Calculated properties

crystal	space group	system	theory	remark	result
Si3N4	-	recoiling Si atom, β-Si3N4 structure, bonded to 4 N, 182-atom cell at 0 K, kicked about 3° off [0001], 31° from pointing at a bonded neighbour, on a line that passes 0.1 Å from the Si atom 2.9 Å ahead	r²SCAN molecular dynamics	-	peak kinetic energy of the most energetic secondary recoil for a primary recoil of 106 eV 32.7 eV
pristine Re(0001)	-	ordered monolayer of the thiol C4H10S (R-SH → RS* + ½ H2, R = butyl), 1-molecule cell, 3.81 molecules/nm²	optB88-vdW on rev-vdW-DF2 geometries	not checked against measurements; noisy by about 0.05 eV	work function of the surface without the monolayer 5.26 eV
homogeneous gas-phase protolytic reaction between GeH(OCH3)3 and CH3OH producing Ge(OCH3)4 and H2	-	-	PW6B95-D3(BJ)//ωB97X-D3(BJ)	-	reaction enthalpy ΔH_r (298 K) -34.9 kJ mol⁻¹
CH2OH* → CHOH* + H* on the Mo/Si-terminated (110) surface of tetragonal MoSi2	-	-	optB88-vdW//rev-vdW-DF2	not checked against measurements	ΔE of reaction with adsorbates at infinite separation 0.26 eV
the reaction N2H4* → 2 NH2* on Ru(0001) precovered with 9.8 CO per nm²	-	1.02 nm² cell	r²SCAN+rVV10//rev-vdW-DF2	the same calculation in rev-vdW-DF2 missed its lab check on clean surfaces' barriers; any barrier to entering the layer is left out	transition-state level on the energy profile, with the gas-phase reactant as zero -1.59 eV
amorphous mixed oxide of indium, gallium and zinc in the atomic proportions 3:2:1	-	In atom (bonded to 5 O at 2.08 to 2.25 Å), quenched structure 7, no defects	r²SCAN with semicore states	such values missed their lab check, which had only other elements; a learned potential made the glass	¹¹⁵In quadrupolar coupling constant C_Q 238 MHz
Sn/Ni(100), single adatom at a close-packed step	-	-	r²SCAN+rVV10	this method missed its lab check on metal adatoms	E_ads at the step foot (vs. free atom, negative = bound) -5.251 eV
Si0.5Ge0.5(100)-(2×1), with one H on each dimer atom	-	etch step H2O2(g) → H2O (near the surface, with no covalent bond to it) + O (on its neighbour Si and a further Si), with the surface's Si-Si parted (the first reaction of H2O2 near the Ge-Si back bond of (*Si)2(*SiH)GeH), near the site: one Si atom starts bonded to Si at 2.35, Ge at 2.38, Ge at 2.40, Ge at 2.41 Å, 1.22 nm² cell	r²SCAN+rVV10	not checked against measurements; one random arrangement of the alloy	adsorption energy before reaction (negative if bound) -0.30 eV; product energy with respect to the separated reactants -5.09 eV
NbAl3	I4/mmm	Y substitutional on Al, lowest-energy inequivalent site, rich limits bounded by the elemental phases or spontaneous vacancy formation, competing compounds not considered	r²SCAN	not checked against measurements	solution energy of Y under Nb-rich conditions, relative to bulk Y 1.28 eV; solution energy of Y under Al-rich conditions, relative to bulk Y 1.92 eV
(110)-oriented silicon in which every top surface atom carries one H atom	-	etch step (*Si)(*SiH)Si(OH)2 + H2O(g) → (*Si)Si(OH)3 + *SiH2 (H2O breaking the Si-Si chain bond; once the site has reacted with 1 H2O), computational cell spanning 1.25 nm² in the surface plane	transition-state theory on rev-vdW-DF2//r²SCAN+rVV10	r2SCAN+rVV10 missed its lab check on barriers	log₁₀ of the barrier-crossing rate (s⁻¹ per free site) from the gas phase at 25 °C and 1 Torr -16.6; log₁₀ of the barrier-crossing rate (s⁻¹ per free site) from the gas phase at 250 °C and 1 Torr -8.7; log₁₀ of the barrier-crossing rate (s⁻¹ per free site) from the gas phase at 600 °C and 1 Torr -4.3; decadic logarithm of the barrier-crossing rate constant in s⁻¹ from the adsorbed state at 25 °C -13.3; decadic logarithm of the barrier-crossing rate constant in s⁻¹ from the adsorbed state at 250 °C -2.6; decadic logarithm of the barrier-crossing rate constant in s⁻¹ from the adsorbed state at 600 °C 3.2
the aqueous cleavage of the Ga-N bond of Ga(OH)F(H2O)-NHGa(OH)2(H2O) (a cluster model of GaN) by acid hydrolysis with H3O⁺	-	3 further explicit waters, etchant at 1 mol/L, hydrolysis	LC-ωPBE-D3(BJ)/SMD//B3LYP-D4	this method missed its lab check; includes the metal's uptake of water; the metal may hold too few waters; forms with a further bridge, which can be much lower, were left out	Gibbs free energy of association of the separated reactants into the reactant complex at 25 °C -12.3 kJ mol⁻¹; free energy of the activated complex relative to the isolated reactants, Ga-N rupture and H transfer, 25 °C 55.6 kJ mol⁻¹; G_rel of the product complex (25 °C, reference: infinitely separated reactants) -25.0 kJ mol⁻¹
gaseous SiCl2(NMe2)2	-	name: dichlorobis(dimethylamino)silane	CCSD(T)//ωB97X-D3(BJ)	not checked against measurements; the ion is at best metastable	vertical detachment energy of the anion 1.92 eV
acid hydrolysis of the Si–N bond in the silicon nitride cluster model Si(NH2)3-NH2 by H3O⁺ in aqueous solution	-	microsolvated with 1 extra H2O, 1 mol·L⁻¹ etchant, associative (via adduct)	DLPNO-CCSD(T)/CBS//B3LYP-D4 plus ωB97M-V/SMD solvation	this method missed its lab check; with so few waters the barrier may be far off; ωB97M-V's Si-N barriers are far below those from measured etch rates	Gibbs free energy barrier at 25 °C (largest rise from the reactants or any preceding minimum) 37.7 kJ mol⁻¹; per-bond log10 TST rate (rate in s⁻¹) for 1 M etchant at T = 25 °C 6.2
Sc2O3 (amorphous)	-	one triplet O2 molecule, at the minimum-energy site of one simulation cell, centre 1.09 Å from the closest atom of the guest-free glass, closest contact O···Sc = 2.15 Å	PBE0-D3(BJ) on r²SCAN+rVV10 geometries	not checked against measurements; a learned potential made the glass; bonds of the glass change; the search can miss sites where the gas takes an electron or reacts; the gas is partly an ion, which semilocal DFT favours; some of the gas's spin passes to the glass	solution energy (relative to the free gas, negative if bound) 2.15 eV
4H-SiC	P6_3mc	Ti-Mg pair (Ti_Si–Mg_Si), 4H polytype, charge -2, on the Si site with 4 C at 1.88 to 1.89 Å, atom: C with 2 Si at 1.80 to 1.81 Å, 1 Ti at 1.91 Å and 1 Mg at 2.09 Å, 1.9 Å from the defect	HSE06 ΔSCF on r²SCAN geometries	such values missed their lab check	C 1s core-level shift relative to the same site in the perfect crystal -2.20 eV; C 1s XPS chemical shift vs. the mean of all carbon sites in the defect-free crystal -2.23 eV
F adsorbed on clean GaAs(110), coverage 3.0 nm⁻²	-	simulation cell with a 1.35 nm² cross-section parallel to the surface	HSE06//r²SCAN+rVV10	a rebuilt layer, which a real surface needn't reach; r2SCAN+rVV10 missed its lab check on level shifts	ΔE_vac vs. the unmodified surface (referenced to the potential deep in the slab) 0.96 eV